Simulation summary

compound; space group; functional; net magnetization [μ_B/atom]
Co3RuY2; R-3m; LDA; 0.29